First-principles data

Calculations on Ni(tmeda)Cl₂ + Cl → Ni(CH₃N(CH₂)CH₂CH₂N(CH₃)CH₃)Cl₂ + HCl (gas-phase abstraction) (tmeda: tetramethylethylenediamine) with transition-state theory with Eckart tunneling on PBE0-D3(BJ)//ωB97X-D3(BJ) (remark: not checked against measurements; spin-contaminated; part of the path wasn't followed, so the barrier may be higher; a lower saddle may exist) yield a log10 k_HPL at 100 °C (k in cm³/molecule/s) of -19.2, a log10 k_HPL at 200 °C (k in cm³/molecule/s) of -17.9, a log10 k_HPL at 300 °C (k in cm³/molecule/s) of -17.0 and a log10 k_HPL at 400 °C (k in cm³/molecule/s) of -16.4.